Hf2Rh6C (space group Fm-3m), (111) surface, 4.6 Å film / r²SCAN / workfunction: 4.9 eV
PtTe (space group P63/mmc), (10-10) surface, 11.0 Å film / GGA-PBEsol / workfunction: 4.7 eV